| Crystal | Space group | Functional | Result |
|---|---|---|---|
| Ba₅TaN₄F₂ | Amm2, no. 38 | r2SCAN | Ba 5p PDOS per atom integrated over occupied states 5.9; mean energy of the filled barium 5p states measured from the valence band edge -14.15 eV; Ta 5d PDOS per atom integrated over occupied states 2.9; mean energy of the filled tantalum 5d states measured from the valence band edge -3.76 eV; N 2p PDOS per atom integrated over occupied states 4.5; mean energy of the filled nitrogen 2p states measured from the valence band edge -2.95 eV |
| CeYCu₂Si₂ | P-3m1, no. 164 | r2SCAN | Cu 3d PDOS per atom integrated over occupied states 9.7; occupied Cu 3d band centre relative to EF -3.50 eV; Si 3p PDOS per atom integrated over occupied states 3.3; occupied Si 3p band centre relative to EF -2.39 eV |